DFT results

Compound	Space group	System	Method	Average linear-response Hubbard U [eV]	Linear-response inter-site V averaged over the ligands [eV]	d-projected weight at the valence-band maximum (VBM) within PBEsol+U+V [%]
FeSe (ferrous selenide)	P4/nmm	element: Fe	PBEsol+U+V	5.64	0.24	28
Mn₂SeS	R3̄m	element: Mn	PBEsol+U+V	5.72	0.29	10
LiMnAs	P4/nmm	element: Mn	PBEsol+U+V	5.52	0.29	25